Calculated properties

bare Ru(0001), reaction Ru(tmm)(CO)3 → Ru(tmm)(CO)2* + CO* (Ru(tmm)(CO)3 = tricarbonyl(trimethylenemethane)ruthenium) at a full inhibitor layer of 1,2-ethanedithiol (bound by ethanedithiol → C2H5S2* + ½ H2; 3.2 per nm²), less one molecule per cell,, 1.57 nm² cell; rev-vdW-DF2//r2SCAN+rVV10 (remark: not checked against measurements; an unconfirmed saddle; other bonds change too); transition-state energy referenced to the reactants at infinite separation -1.25 eV; activation energy from the adsorbed state 1.28 eV; ΔE$_{TS}$, inhibited minus uninhibited surface, each at its best site 2.09 eV
amorphous Al$_{2}$O$_{3}$ with 7.2 OH/nm², reaction C10H23Si* + H2 → C10H24Si + H* at a full inhibitor layer of (dimethylamino)dimethyl(octyl)silane (bound by SiMe2(nOct)(NMe2) + H* → SiC10H23* + C2H7N; 2.7 per nm²), slab cell with a surface area of 1.11 nm²; optB88-vdW//r2SCAN+rVV10 (remark: r2SCAN+rVV10 missed its lab check on layers' densities and losses; a lower path may exist; crowded by its periodic images; one patch of a glass that a learned potential made; the slab has a lower form); transition-state energy referenced to the reactants at infinite separation 2.29 eV
bare W(110) slab, reaction Hf(NEtMe)4 → Hf(NEtMe)3* + NEtMe* (Hf(NEtMe)4 = tetrakis(ethylmethylamido)hafnium) at a full inhibitor layer of aniline (bound by aniline → C6H6N* + ½ H2; 2.7 per nm²), slab cell with a surface area of 1.48 nm²; r2SCAN+rVV10 (remark: not checked against measurements; from a constrained structure, not a true saddle; the inhibitors move aside, over an unknown barrier); transition-state energy referenced to the reactants at infinite separation 2.61 eV; activation energy from the adsorbed state 3.65 eV; ΔE$_{TS}$, inhibited minus uninhibited surface, each at its best site 5.88 eV
H-terminated Si$_{0.5}$Ge$_{0.5}$(100)-(2×1) (one H per dimer atom), reaction Ge-H* + MoF6 → Ge-F* + MoHF5, slab cell with a surface area of 1.22 nm²; rev-vdW-DF2//r2SCAN+rVV10 (remark: r2SCAN+rVV10 missed its lab check on barriers; a higher saddle may lie on the way; one random arrangement of the alloy; the path was followed in a higher electronic state); transition-state energy referenced to the reactants at infinite separation 0.42 eV
bare Mo(110) slab, reaction AlCl3 → AlCl* + Cl* + Cl* at a full inhibitor layer of aniline (bound by aniline → C6H6N* + ½ H2; 2.6 per nm²), less one molecule per cell,, slab cell with a surface area of 1.54 nm²; optB88-vdW//r2SCAN+rVV10 (remark: not checked against measurements); transition-state energy referenced to the reactants at infinite separation -2.70 eV; activation energy from the adsorbed state 0.37 eV; ΔE$_{rxn}$ (separated reactants → adsorbed products) -2.83 eV
hydroxyl-covered ($\bar{1}$11) face of monoclinic-phase HfO$_{2}$ with 2.3 singly coordinated and 2.3 bridging OH species per nm², reaction O-H* + MoCl5 → O-MoCl4* + HCl (with that O pulled off the surface), slab cell with a surface area of 1.31 nm²; HSE06-D3(BJ)//r2SCAN+rVV10 (remark: r2SCAN+rVV10 missed its lab check on barriers; a lower path may exist; other bonds change too); transition-state energy referenced to the reactants at infinite separation -2.21 eV
bare TiN(100) surface, reaction Ru(EtCp)2 → C14H17Ru* + H* (by C-H scission, on the surface's metal atoms; Ru(EtCp)2 = bis(ethylcyclopentadienyl)ruthenium) at a full inhibitor layer of butylsilane (bound by SiH3(nBu) → SiC4H11* + ½ H2; 5.6 per nm²), slab cell with a surface area of 1.78 nm²; rev-vdW-DF2//r2SCAN+rVV10 (remark: not checked against measurements; a structure isn't fully relaxed; from a constrained structure, not a true saddle; the inhibitors move aside, over an unknown barrier); transition-state energy referenced to the reactants at infinite separation 6.39 eV; activation energy from the adsorbed state 6.82 eV; ΔE$_{TS}$, inhibited minus uninhibited surface, each at its best site 5.91 eV
amorphous SiO$_{2}$ with 4.1 OH/nm², reaction O-[C6H15Si]* + Ru(EtCp)2 → O-Ru(EtCp)* + [C6H15Si]EtCp (Ru(EtCp)2 = bis(ethylcyclopentadienyl)ruthenium) at a full inhibitor layer of (tert-butyl)(dimethylamino)dimethylsilane (bound by SiMe2(tBu)(NMe2) + H* → SiC6H15* + C2H7N; 2.1 per nm²), slab cell with a surface area of 1.45 nm²; ωB97M-V//r2SCAN+rVV10 (remark: not checked against measurements; from a constrained structure, not a true saddle; one patch of a glass that a learned potential made; the slab has a lower form); transition-state energy referenced to the reactants at infinite separation 5.37 eV; activation energy from the adsorbed state 6.31 eV
bare Rh(111) slab, reaction Hf(NMe2)4 → C8H23HfN4* + H* (by C-H scission; Hf(NMe2)4 = tetrakis(dimethylamido)hafnium) at a full inhibitor layer of (dimethylamino)trimethylsilane (bound by SiMe3(NMe2) → SiC5H14N* + ½ H2; 2.0 per nm²), slab cell with a surface area of 0.99 nm²; optB88-vdW//r2SCAN+rVV10 (remark: not checked against measurements; its electronic state is in doubt; r2SCAN+rVV10's magnetism here may be an artefact); transition-state energy referenced to the reactants at infinite separation -0.27 eV; activation energy from the adsorbed state 0.99 eV; ΔE$_{TS}$, inhibited minus uninhibited surface, each at its best site 2.53 eV; ΔE$_{rxn}$ (separated reactants → adsorbed products) -0.72 eV
bare Cu(111), reaction Ta(NtBu)(NMe2)3 → Ta(NtBu)(NMe2)2* + NMe2* (Ta(NtBu)(NMe2)3 = (tert-butylimido)tris(dimethylamido)tantalum) at a full inhibitor layer of aniline (bound by aniline → C6H6N* + ½ H2; 5.4 per nm²), less one molecule per cell,, 1.48 nm² cell; r2SCAN+rVV10 (remark: not checked against measurements; a surface atom is drawn up, over an unknown barrier; from a constrained structure, not a true saddle; the inhibitors move aside, over an unknown barrier); transition-state energy referenced to the reactants at infinite separation 2.46 eV; activation energy from the adsorbed state 3.17 eV; ΔE$_{TS}$, inhibited minus uninhibited surface, each at its best site 3.85 eV
clean c-TaN(100), distorted, reaction Hf(NMe2)4 → C8H23HfN4* + H* (by C-H scission, with the H going to the surface's N; Hf(NMe2)4 = tetrakis(dimethylamido)hafnium), slab cell with a surface area of 1.54 nm²; rev-vdW-DF2//r2SCAN+rVV10 (remark: r2SCAN+rVV10 missed its lab check on barriers; its electronic state is in doubt; the ideal slab's distortion is peculiar to this cell); transition-state energy referenced to the reactants at infinite separation -2.18 eV
a-Si$_{3}$N$_{4}$ with 4.3 NH$_{2}$/nm² and 4.3 NH/nm², reaction [C8H18O3P]* + Mo(CO)6 → [C8H18O3P]Mo(CO)5* + CO at a full inhibitor layer of octylphosphonic acid (bound by OctPO3H2 + NH2* → PC8H18O3* + NH3; 4.3 per nm²), less one molecule per cell,, slab cell with a surface area of 1.16 nm²; r2SCAN+rVV10 (remark: not checked against measurements; its edge-sharing tetrahedra may be unusually reactive; one patch of a glass that a learned potential made; the reference layer relaxed to a lower form; the slab has a lower form); transition-state energy referenced to the reactants at infinite separation 1.40 eV; activation energy from the adsorbed state 1.89 eV; ΔE$_{rxn}$ (separated reactants → adsorbed products) 0.63 eV; E(separated products) − E(separated reactants) 0.64 eV
bare Pt(111), reaction Ru(tmm)(CO)3 → Ru(tmm)(CO)2* + CO* (Ru(tmm)(CO)3 = tricarbonyl(trimethylenemethane)ruthenium) at a full inhibitor layer of 3-hexyne (bound by hexyne → C6H9* + ½ H2; 3.0 per nm²), 1.67 nm² cell; optB88-vdW//r2SCAN+rVV10 (remark: not checked against measurements; a higher saddle may lie on the way; a surface atom is drawn up, over an unknown barrier; an unconfirmed saddle; the inhibitors move aside, over an unknown barrier); transition-state energy referenced to the reactants at infinite separation 1.92 eV; activation energy from the adsorbed state 2.70 eV; ΔE$_{TS}$, inhibited minus uninhibited surface, each at its best site 4.95 eV
hydroxylated hexagonal La2O3(0001), with 10.0 OH per nm², reaction O-H* + Hf(NMe2)4 → O-Hf(NMe2)3* + HNMe2 (Hf(NMe2)4 = tetrakis(dimethylamido)hafnium) at a full inhibitor layer of butanethiol (bound by BuSH + OH* → C4H9S* + H2O; 5.8 per nm²), less one molecule per cell,, 1.20 nm² cell; HSE06-D3(BJ)//r2SCAN+rVV10 (remark: not checked against measurements; from a constrained structure, not a true saddle; the slab has a lower form; the surface has many forms, and lower ones may exist); transition-state energy referenced to the reactants at infinite separation 4.23 eV; activation energy from the adsorbed state 4.97 eV; ΔE$_{TS}$, inhibited minus uninhibited surface, each at its best site 6.15 eV
bare TiSi$_{2}$(001) in the C54 phase, reaction Ru(PhEt)(Et-chd) → Ru(PhEt)* + Et-chd* (with further changes of bonds; Ru(PhEt)(Et-chd) = (1-ethyl-1,4-cyclohexadiene)(ethylbenzene)ruthenium), slab cell with a surface area of 1.57 nm²; optB88-vdW//r2SCAN+rVV10 (remark: r2SCAN+rVV10 missed its lab check on barriers; a higher saddle may lie on the way; crowded by its periodic images; other bonds change too; the saddle may be that of another motion; the slab has a lower form); transition-state energy referenced to the reactants at infinite separation -2.89 eV
a-MoO$_{3}$ with 4.1 OH/nm² (Mo native oxide model), reaction O-H* + RuCp2 → O-Ru(C5H5)* + CpH (RuCp2 = bis(cyclopentadienyl)ruthenium), slab cell with a surface area of 1.46 nm²; HSE06-D3(BJ)//r2SCAN+rVV10 (remark: r2SCAN+rVV10 missed its lab check on barriers; from a constrained structure, not a true saddle; its electronic state is in doubt; one patch of a glass that a learned potential made); transition-state energy referenced to the reactants at infinite separation 1.69 eV
amorphous Ta$_{2}$O$_{5}$ with 4.7 OH per nm² after the reaction O-H* + Mo(PhEt)2 → O-Mo(PhEt)(PhEt·H)*, reaction Mo(PhEt)(PhEt·H)* + H2 → MoH(PhEt)(PhEt·H)* + H* (with that H on an atom that held the fragment), slab cell with a surface area of 1.27 nm²; rev-vdW-DF2//r2SCAN+rVV10 (remark: not checked against measurements; a higher saddle may lie on the way; a lower path may exist; one patch of a glass that a learned potential made; the precursor's own reaction is doubtful; the reference surface isn't in its lowest form; the slab has a lower form; the surface rearranged as it relaxed); transition-state energy referenced to the reactants at infinite separation 1.20 eV
hydroxylated monoclinic ZrO2(-111), with 4.5 bridging OH per nm², reaction MoO2(acac)2 → MoO2(acac)* + acac* (MoO2(acac)2 = bis(acetylacetonato)dioxomolybdenum), 1.33 nm² cell; optB88-vdW//r2SCAN+rVV10 (remark: r2SCAN+rVV10 missed its lab check on barriers; a lower path may exist; the saddle may be that of another motion); transition-state energy referenced to the reactants at infinite separation -1.20 eV
bare TiC(100) surface, reaction Ru(EtCp)2 → C14H17Ru* + H* (by C-H scission; Ru(EtCp)2 = bis(ethylcyclopentadienyl)ruthenium) at a full inhibitor layer of butanethiol (bound by BuSH → C4H9S* + H*; 2.5 per nm²), less one molecule per cell,, slab cell with a surface area of 1.21 nm²; r2SCAN+rVV10 (remark: not checked against measurements; an unconfirmed saddle); transition-state energy referenced to the reactants at infinite separation 1.01 eV; activation energy from the adsorbed state 2.23 eV; ΔE$_{TS}$, inhibited minus uninhibited surface, each at its best site 0.38 eV
amorphous TiO$_{2}$ with 4.1 OH/nm², reaction O-[C3H9Si]* + TiCl4 → O-TiCl3* + [C3H9Si]Cl at a full inhibitor layer of (dimethylamino)trimethylsilane (bound by SiMe3(NMe2) + H* → SiC3H9* + C2H7N; 3.4 per nm²), slab cell with a surface area of 1.46 nm²; HSE06-D3(BJ)//r2SCAN+rVV10 (remark: not checked against measurements; one patch of a glass that a learned potential made); transition-state energy referenced to the reactants at infinite separation 0.10 eV; activation energy from the adsorbed state 1.40 eV; ΔE$_{rxn}$ (separated reactants → adsorbed products) -1.17 eV; E(separated products) − E(separated reactants) -0.66 eV